DFT results

gaseous SnF4(CO), name: carbonyltetrafluorotin / ωB97M-V//ωB97X-D3(BJ) (remark: DFT may falsely share the charge between the ion's pieces) / change in the cation's energy on relaxing from the neutral's geometry (the cation is in loosely held pieces): -1.97 eV
gaseous RuF4, name: ruthenium tetrafluoride / ωB97M-V//ωB97X-D3(BJ) (remark: a ground state's spin is unsure) / change in the cation's energy on relaxing from the neutral's geometry: -1.18 eV